Simulation summary

GW (G₀W₀@PBE) gives zinc-blende ZnTe a calculated band gap E$_{g}$ of 2.27 eV. When it is measured, the band gap is 2.28 eV (298 K). DFT-LDA gives Hf$_{3}$ZrCN$_{3}$ (space group R3m) a calculated band gap E$_{g}$ of 0.00 eV. r²SCAN predicts that TaNb$_{3}$N$_{4}$ (space group C2) (remark: doubtful: the k-points may have missed a band edge, or a crossing of bands) has a calculated band gap E$_{g}$ of 0.60 eV. DFT-LDA gives Al$_{2}$B$_{4}$N$_{5}$Sb (space group Amm2) a calculated band gap E$_{g}$ of 0.57 eV. GW (G₀W₀@PBE) predicts that InGaSe$_{2}$ (space group R3m) has a calculated band gap E$_{g}$ of 1.11 eV. GGA-PBE predicts that BaSrTi$_{2}$O$_{6}$ (space group I4mm) (+1.2% equibiaxial strain in (001)) has a calculated band gap E$_{g}$ of 1.75 eV. Experimentally, Ba0.5Sr0.5TiO3 (alloy, Pm-3m) has an optical gap of 3.2 eV (film, spin-coated at 8000 rpm on Si, annealed at 850 C, Tauc plot from reflectance). GGA-PBE gives a sheet of WMoO$_{6}$ (isotropic in-plane strain of +1.2%) a calculated band gap E$_{g}$ of 0.00 eV. vdW-DF2 predicts that GaAl$_{3}$PSbAs$_{2}$ (space group Amm2) has a calculated band gap E$_{g}$ of 0.74 eV. PBE0@PBE gives SnGeSi$_{10}$ (space group Cm) a calculated band gap E$_{g}$ of 1.48 eV. GGA-PBE gives In$_{5}$Au$_{2}$Sb$_{7}$ (space group R3m) (at the lattice parameters of In$_{5}$Ga$_{2}$Sb$_{7}$) a calculated band gap E$_{g}$ of 0.00 eV. HSE gives TiZrS4 (space group P-3m1) (on the lattice of HfZrS4) a calculated band gap E$_{g}$ of 1.15 eV. HSEsol gives Zn$_{5}$S$_{4}$Se (space group I$\bar{4}$m2) (-2.4% equibiaxial strain in (001)) a calculated band gap E$_{g}$ of 2.93 eV.